Simulation summary

monoclinic TaHfTiSe$_6$ [Cm, No. 8], ultrathin sheet, 1 monolayer
functional: TASK
work function Φ: 4.86 eV

tetragonal Sn$_3$GaSc$_2$ (101) surface [I4$_1$/amd, No. 141], 8.2 Å thick
functional: GGA-PBEsol
work function Φ: 3.72 eV

orthorhombic CoZrGe (010) surface [Pnma, No. 62], 9.7 Å thick
functional: HSE
work function Φ: 4.33 eV

Cu$_2$ScMg, thin film exposing the (10$\bar{1}$0) face, around 11 Å in thickness, indices relative to the ordered structure's axes, outermost Cu exchanged for Ag
functional: HISS+SOC
work function Φ: 3.86 eV

tetragonal CoIrTiGe (100) surface [I$\bar{4}$m2, No. 119], 7.7 Å thick
functional: vdW-DF-cx
work function Φ: 4.12 eV

YRhGa [Pnma], (010) surface, 6.4 Å film
functional: HISS
work function Φ: 3.53 eV

OsTe2 [Pnnm], (100) surface, 21.1 Å film
functional: GGA-PBEsol
work function Φ: 4.63 eV

tetragonal SnGa$_8$ (110) surface [I4/mmm, No. 139], 6.1 Å thick
functional: r²SCAN
work function Φ: 4.55 eV

rhombohedral CuPdBaSi (11$\bar{2}$0) surface [R3m, No. 160], 4.2 Å thick
functional: r²SCAN
work function Φ: 2.83 eV

tetragonal Mg$_2$BaGe$_2$ (100) surface [I4/mmm, No. 139], 9.2 Å thick
functional: GGA-PBEsol
work function Φ: 3.20 eV

MnCo4Ni4 [I4/mmm], (100) surface, 7.4 Å film
functional: HSE
work function Φ: 3.99 eV

orthorhombic Ag$_4$Zr (001) surface [Immm, No. 71], 14.5 Å thick
functional: vdW-DF-cx
work function Φ: 3.42 eV

orthorhombic Ga$_2$Ba$_3$Ge$_2$ (010) surface [Immm, No. 71], 10.0 Å thick
functional: r²SCAN
work function Φ: 2.87 eV

hexagonal Cu$_3$SrSi$_2$ (10$\bar{1}$0) surface [P6$_3$/mmc, No. 194], 7.0 Å thick
functional: r²SCAN
work function Φ: 4.10 eV

tetragonal Mn$_5$Nb$_4$Ta (101) surface [P4/mmm, No. 123], 11.9 Å thick
functional: HSE
work function Φ: 3.70 eV

orthorhombic Nb$_2$CN (110) surface [Cmc2$_1$, No. 36], 4.1 Å thick
functional: r²SCAN+SOC
work function Φ: 2.77 eV

Ti2Sn3SSe9 [Cm], sheet, 1 layer
functional: HSE03
remark: doubtful
work function Φ: 6.04 eV

Pt3Sb2 [Ibam], (110) surface, 22.3 Å film
functional: MVS
work function Φ: 4.59 eV

SrAgCu [I-4m2], (100) surface, 6.4 Å film
functional: HISS
work function Φ: 3.34 eV

Pt$_4$Rh$_4$Ru, thin film exposing the (100) face, around 8 Å in thickness, indices relative to the ordered structure's axes, outermost Pt exchanged for Ni
functional: GGA-PBEsol
work function Φ: 4.64 eV

AgInZrTe3 [P21/m], (010) surface, 10.2 Å film
functional: DFT-LDA
work function Φ: 4.91 eV

orthorhombic Co$_3$Si (001) surface [Cmcm, No. 63], 10.9 Å thick
functional: BLYP
work function Φ: 4.34 eV

rhombohedral Ni$_3$Co$_3$Ru (11$\bar{2}$0) surface [R3m, No. 160], 5.0 Å thick
functional: r²SCAN
work function Φ: 4.37 eV

orthorhombic Pt$_3$Zr$_2$Si$_4$ (110) surface [Cmce, No. 64], 5.1 Å thick
functional: DFT-LDA
work function Φ: 4.61 eV

tetragonal PdSr$_2$ (101) surface [I4/mcm, No. 140], 7.6 Å thick
functional: r²SCAN
remark: doubtful: the cell's symmetry or starting geometry may have kept it from a lower structure
work function Φ: 2.68 eV

monoclinic In$_4$CuAg$_2$ (001) surface [C2/m, No. 12], 10.8 Å thick
functional: DFT-LDA
work function Φ: 4.29 eV

hexagonal CuNiMo (11$\bar{2}$0) surface [P$\bar{6}$m2, No. 187], 4.1 Å thick
functional: r²SCAN
work function Φ: 4.96 eV

NbTi$_2$Ge$_6$, thin film exposing the (001) face, ~14 Å thick ({0001} of the parent hexagonal lattice), outermost Ti replaced by Hf
functional: HISS
work function Φ: 3.74 eV

HfSeTe, neutral Hf monovacancy (V$_{Hf}$) (next to 3 Se and 3 Te) in a sheet, 27-atom simulation cell
functional: r²SCAN
remark: doubtful
work function Φ: 5.62 eV

tetragonal Al$_5$W$_2$ (100) surface [P4/mbm, No. 127], 18.2 Å thick
functional: MS0
work function Φ: 4.53 eV

tetragonal ZnAu$_3$Y$_4$ (110) surface [P4/mmm, No. 123], 10.1 Å thick
functional: GGA-PBEsol
work function Φ: 3.43 eV

orthorhombic Ti$_2$Hf$_3$C$_2$N$_3$ (010) surface [Imm2, No. 44], 8.9 Å thick
functional: DFT-LDA
work function Φ: 3.08 eV